Calculated properties

unsupported 6-cation-layer ZrO₂ (001) slab cleaved from the monoclinic P21/c phase, 2×1, bare, 1 Si for Zr per cell (54 Å²), dopants in the middle layers of the film | one-shot HSE06 on r²SCAN+rVV10 orbitals and geometries (remark: not checked against measurements; the doped film is only metastable) | dissolution energy of SiO2 (α-cristobalite) with formation of monoclinic ZrO₂: 1.557 eV per Si
unsupported 6-cation-layer Hf₀.₅Zr₀.₅O₂ (111) slab cleaved from the monoclinic P21/c phase, Hf and Zr in alternate planes, bare, doped with 1 Si for Hf per 49 Å² cell, dopants in the middle layers | one-shot HSE06 on r²SCAN+rVV10 orbitals and geometries (remark: not checked against measurements) | dissolution energy of SiO2 (α-cristobalite) with formation of monoclinic HfO₂: 2.265 eV per Si